Computed values

When orthorhombic InMg2SbN4 (space group Pmn21) is calculated with HSE, the computed band gap is 2.24 eV.
When BaSiF6 (space group Fm-3m) is calculated with HSE, the computed band gap is 9.05 eV.
We ran HSE on Y4C3 (space group I-43d) and found that its computed band gap is 1.14 eV.
When C4H4B2N20 (space group P-1) is calculated with HSE, the computed band gap is 2.91 eV.